Simulation summary

rVV10 predicts that TaNbPt2S6Se2 [Cm] (-1.5% biaxial strain in the (001) plane) has a density of states within about 0.4 eV of the Fermi level of 0.404 states/eV per atom, an energy relative to the unstrained cell of 3.044 meV/atom and a mean in-plane stress, positive in tension of -1.659 GPa. r2SCAN gives FrIrF<sub>6</sub> [R-3] (remark: doubtful: two programs disagree under PBEsol) a volume of 19 Å³/atom. MS2 gives GaAl<sub>3</sub>N<sub>4</sub> [C2/m] (biaxial ε<sub>∥</sub> = -3%, (001) plane) a volume of 8 Å³/atom. r2SCAN+D3(BJ) predicts that HfSnPtSe<sub>6</sub> [Cm] (in the TiSnPtSe<sub>6</sub> lattice) has a lowest optical phonon at the zone centre (negative if imaginary) of 47.83 cm⁻¹. r2SCAN gives Ba3Sc4O9 [R-3] a hole mass (harmonic mean over directions) of 1.384 m_e. MACE-MPA-0 (machine-learned potential) predicts that ScTi<sub>2</sub>N<sub>2</sub> [Immm] has an energy of formation of -1.6 eV/atom. HSE06 gives TaZn2Si [P4/mmm] a calculated band gap of 0.0 eV. PBEsol gives MgAu<sub>2</sub>Al [P4/mmm] a phonon-limited resistivity at 300 K of 10 μΩ cm.